Computed values

| Formula | Space group | Functional | Result |
|---|---|---|---|
| orthorhombic TaSe₅ | No. 63 | rev-vdW-DF2 | crystal density 6.44 g/cm3; ΔE vs. competing phases 63 meV per atom; Fermi-level density of states 0.32 per eV per atom |
| wurtz-stannite CdLi₂GeO₄ | - | DFT-r2SCAN | crystal density 4.68 g/cm3; ΔE vs. competing phases -17 meV per atom; crystal binding energy relative to isolated atoms 4.35 eV per atom |
| monoclinic YNaAs₄O₁₂ | No. 15 | r²SCAN+rVV10 | crystal density 4.22 g/cm3; crystal binding energy relative to isolated atoms 4.69 eV per atom |
| orthorhombic In₃Cd₂Li₃ | No. 71 | r²SCAN+rVV10 | crystal density 6.09 g/cm3; ΔE vs. competing phases 42 meV per atom; crystal binding energy relative to isolated atoms 2.18 eV per atom; Fermi-level density of states 0.31 per eV per atom |